Calculations on Nb5Ge3 (I4/mcm) with r²SCAN yield a highest phonon frequency of 319 cm-1, a mean phonon frequency of 193 cm-1, a Debye temperature of the mean phonon frequency of 370 K, a widest phonon gap of 0 cm-1, a zero point energy of 35.9 meV/atom and an isochoric specific heat at 298 K of 0.271 J/(g K).

With r²SCAN, we obtain for half-Heusler TiNiGe (F-43m) (remark: without LO-TO splitting) a top optical phonon of 286 cm⁻¹.

With r²SCAN+U, we obtain for LiMnO5P (P-1) an energy above hull of 18 meV/atom and a density of 3.61 g/cm³.

Calculations on Ge3Si (P-4m2) with r²SCAN yield a percent change of axes for 1 percent of volume (a) of 0.34 and a percent change of axes for 1 percent of volume (c) of 0.33.

With r²SCAN, we obtain for Sn2Rh (Cmce) (at 600 K) a median free path (heat carriers) of 14 nm, a median speed (heat carriers) of 2.2 km/s and a median lifetime (heat carriers) of 4.6 ps.

With r²SCAN with spin–orbit coupling, we obtain for holes in Ba2YScS5 (Cmc21) a Seebeck coefficient at 900 K (doping 1e+18 per cm³) of 666 μV/K, a Seebeck coefficient at 900 K (doping 1e+19 per cm³) of 468 μV/K, a Seebeck coefficient at 900 K (doping 1e+20 per cm³) of 275 μV/K and a Seebeck coefficient at 900 K (doping 1e+21 per cm³) of 114 μV/K.

With r²SCAN, we obtain for AgSb5O13 (Cmcm) (remark: without LO-TO splitting) a top optical phonon of 926 cm⁻¹.

With r²SCAN with spin–orbit coupling, we obtain for strontium triarsenide (SrAs3) (C2/m) (remark: The undoped crystal's own electrons and holes change the coefficient by 10 μV/K or more up to 10²⁰ per cm³ at 300 K, up to 10²⁰ at 600 K and up to 10²⁰ at 900 K, and the second set's often at heavier doping and lower temperature too. Those values, of which some even have their sign reversed, hang on the overlap, and on giving electrons and holes the same relaxation time. r2SCAN can close a real gap) a undoped conductivity over relaxation time (third, 300 K) of 6.1 ×10¹⁸ per Ω m s, a undoped conductivity over relaxation time (third, 600 K) of 7.9 ×10¹⁸ per Ω m s and a undoped conductivity over relaxation time (third, 900 K) of 10 ×10¹⁸ per Ω m s.

With r²SCAN, we obtain for Be2MgSe3 (Cc) (remark: signs depend on the cell's orientation) a Pockels coefficient (r33) of -0.75 pm/V, a Pockels coefficient (r11) of 0.28 pm/V, a Pockels coefficient (r21) of -0.22 pm/V, a Pockels coefficient (r62) of -0.19 pm/V, a Pockels coefficient (r42) of 0.11 pm/V and a Pockels coefficient (r51) of 0.10 pm/V.

With r²SCAN+rVV10, we obtain for CdMgSe2 (Pc) a rms displacement along one axis at 298 K (Mg) of 0.142 Å, a rms displacement along one axis at 298 K (Cd) of 0.149 Å and a rms displacement along one axis at 298 K (Se) of 0.132 Å.

With r²SCAN+rVV10, we obtain for ZnBeTe2 (Cm) (at 600 K) a lattice thermal conductivity (a) of 6.0 W/(m K), a lattice thermal conductivity (b) of 7.9 W/(m K) and a lattice thermal conductivity (c) of 6.8 W/(m K).

Calculations on lithium niobite (LiNbO2) (R3m) with r²SCAN yield a mean phonon frequency (Li) of 334 cm-1, a mean phonon frequency (Nb) of 293 cm-1 and a mean phonon frequency (O) of 466 cm-1.

With r²SCAN with spin–orbit coupling, we obtain for n-type conduction in scandium sesquitelluride (Sc2Te3) (P21/m) (remark: The undoped crystal's own electrons and holes change the coefficient by 10 μV/K or more up to 10¹⁸ per cm³ at 300 K, up to 10¹⁹ at 600 K and up to 10²⁰ at 900 K, and the second set's often at heavier doping and lower temperature too. Those values, of which some even have their sign reversed, hang on the gap, and on giving electrons and holes the same relaxation time. r2SCAN usually makes a gap too narrow. HSE06 gives these bands a gap of 0.56 eV) a highest power factor over relaxation time (300 K) of 19 ×10¹⁰ W/(m K² s), a highest power factor over relaxation time (600 K) of 40 ×10¹⁰ W/(m K² s) and a highest power factor over relaxation time (900 K) of 51 ×10¹⁰ W/(m K² s).

Calculations on CsBa2Cr2F11 (I4/mmm) with r²SCAN+U yield a mean on site force constant (Cs) of 27 N/m, a mean on site force constant (Ba) of 95 N/m, a mean on site force constant (Cr) of 481 N/m and a mean on site force constant (F) of 116 N/m.

Calculations on n-type conduction in monoclinic zirconium oxide (P21/c) with HSE06 with spin–orbit coupling yield a Seebeck coefficient at 900 K (doping 1e+18 per cm³) of -748 μV/K, a Seebeck coefficient at 900 K (doping 1e+19 per cm³) of -550 μV/K, a Seebeck coefficient at 900 K (doping 1e+20 per cm³) of -353 μV/K and a Seebeck coefficient at 900 K (doping 1e+21 per cm³) of -169 μV/K.

With r²SCAN+U, we obtain for CrAlSbO6 (P42nm) (at 300 K) a lattice thermal conductivity of 18 W/(m K), an isotopically pure lattice thermal conductivity of 18 W/(m K), a lattice thermal conductivity in 100 nm grains of 11 W/(m K), a lattice thermal diffusivity of 6.4 mm²/s, an isochoric heat capacity of 2.88 MJ/(m³ K) and a heat capacity weighted anharmonic linewidth percent of frequency of 0.94.